Crystal	Case	Method	Remark	Result
(101)-oriented α-cristobalite SiO$_{2}$ with a single-silanol surface concentration of 4.9 × 10¹⁴ cm⁻²	C atom (in C10H11HfO; bonded to H, 2 C and Hf; one of 10 alike) of the adsorbed product of the step O-Hf(C5H5)2Cl* + H2O → O-Hf(C5H5)2(OH)* + HCl (earlier: HfCp2Cl2 binds at O-H and loses Cl as HCl), surface concentration Γ = 0.61 nm⁻²	HSE06 ΔSCF on r²SCAN+rVV10 geometries	not checked against measurements; the product may have lower forms	core-level C 1s binding-energy shift (relative to C bonded to H, 2 C and Hf in gaseous HfCp2Cl2) -0.18 eV
β-Si$_{3}$N$_{4}$(0001) slab terminated by 6.0 NH$_{2}$ and 6.0 NH per square nanometer of surface	C atom (in C4H14N3Ti; bonded to 3 H and N; one of 4 alike) of the adsorbed product of the step N-Ti(NMe2)3* + NH3 → N-Ti(NH2)(NMe2)2* + HNMe2 (earlier: Ti(NMe2)4 binds at N-H and loses NMe2 as HNMe2), surface concentration Γ = 0.67 nm⁻²	HSE06 ΔSCF on r²SCAN+rVV10 geometries	not checked against measurements; the product may have lower forms	C 1s core-level shift referenced to C with 3 H neighbours and one N neighbour in Ti(NMe2)4 vapour, averaged over 8 such atoms -1.02 eV